Simulation summary

Compound & Symmetry & Case & Theory & Result \\
\hline
Co13Pt3 & P-6m2 & interstitial H & r2SCAN meta-GGA & binding energy of one added H atom -0.25 eV; volume that one added H atom takes up 1.4 Å³; change of the cell's net moment with one H atom added -0.32 μB; net moment lost on adding one H atom 0.32 μB \\
Bi$_{14}$Mo$_{5}$O$_{36}$ & C2, no. 5 & Na interstitial defect & r2SCAN, against HSE06's band edges & defect's donor level, below the conduction-band bottom 0.83 eV; defect's deepest level, from the nearer band edge 0.83 eV \\
Nb$_{3}$Te$_{4}$Se$_{2}$ & C2/m, no. 12 & - & r2SCAN+rVV10 & exfoliation energy without the dispersion term 9 meV/Å² \\
orthorhombic gadolinium nickelate(121) surface & - & - & PET-MAD & adsorption energy of whole H2O by a learned potential, which relaxed the structures -1.10 eV \\